Calculated properties

beta-gallium sesquioxide [C2/m], substitutional beryllium on the gallium site, orientational average, q = -1 defects at 1x10^20 cm^-3 on fourfold (tetrahedral) Ga sites, ignoring scattering from mobile carriers; HSE06 (partly with r2SCAN force constants) + T-matrix and Boltzmann transport (remark: the same calculation in r2SCAN missed its lab check on dopants that give free carriers; the defect's scattering is probably a little low; the change in the bonds probably reaches beyond the atoms calculated; probably a little high, from the phonon mesh); reduction of the lattice thermal conductivity at 300 K: 7.6 %; added thermal resistivity at 300 K: 5.0 m K/kW
cubic BAs [F-43m], Ge on As's site, charge -1, no free-carrier scattering, 1e20 defects/cm³; PBEsol (partly with r2SCAN force constants) + T-matrix and Boltzmann transport (remark: the same calculation in r2SCAN missed its lab check on dopants that give free carriers; the change in the bonds probably reaches beyond the atoms calculated); reduction of the lattice thermal conductivity at 300 K: 38 %; added thermal resistivity at 300 K: 0.49 m K/kW
3C-SiC [F-43m], interstitial Li, charge +1, no free-carrier scattering, 1e20 defects/cm³; HSE06 (partly with r2SCAN force constants) + T-matrix and Boltzmann transport (remark: the same calculation in r2SCAN missed its lab check on dopants that give free carriers; the defect's scattering is probably a little low; may not be converged in the phonon mesh); reduction of the lattice thermal conductivity at 300 K: 23 %; added thermal resistivity at 300 K: 0.56 m K/kW
C [Fd-3m], interstitial Al, charge -1, no free-carrier scattering, 1e20 defects/cm³; r2SCAN + T-matrix and Boltzmann transport (remark: this method missed its lab check on dopants that give free carriers); reduction of the lattice thermal conductivity at 300 K: 78 %; added thermal resistivity at 300 K: 1.5 m K/kW
α-Al2O3 [R-3c], Ga on Al's site, charge -2, Ga relaxed off the site, no free-carrier scattering, 1e20 defects/cm³, averaged over directions; HSE06 (partly with r2SCAN force constants) + T-matrix and Boltzmann transport (remark: the same calculation in r2SCAN missed its lab check on dopants that give free carriers; the defect's scattering is probably a little low; may not be converged in the phonon mesh); reduction of the lattice thermal conductivity at 300 K: 31 %; added thermal resistivity at 300 K: 12 m K/kW
diamond cubic Si [Fd-3m], interstitial Ar, neutral, 1e20 defects/cm³; PBEsol (partly with r2SCAN force constants) + T-matrix and Boltzmann transport (remark: the same calculation in r2SCAN missed its lab check); reduction of the lattice thermal conductivity at 300 K: 43 %; added thermal resistivity at 300 K: 5.8 m K/kW
monoclinic hafnium(IV) oxide, substitutional vanadium on the hafnium site, q = +1, defect density 1×10²⁰ cm⁻³, without phonon-carrier scattering, orientational average; HSE06 (partly with r2SCAN force constants) + T-matrix and Boltzmann transport (remark: the same calculation in r2SCAN missed its lab check on dopants that give free carriers; the defect's scattering is probably a little low; the host's anharmonic force constants fit less well than usual); reduction of the lattice thermal conductivity at 300 K: 26 %; added thermal resistivity at 300 K: 27 m K/kW
bixbyite diindium trioxide [Ia-3], iron at an interstitial site, defect density 1e20 cm-3, +3 charge state, 5 unpaired spins, electron-phonon scattering not included; r2SCAN + T-matrix and Boltzmann transport (remark: this method missed its lab check on dopants that give free carriers; the defect's scattering is probably a little low; leaves out scattering by the defect's spin or reorientation); reduction of the lattice thermal conductivity at 300 K: 50 %; added thermal resistivity at 300 K: 76 m K/kW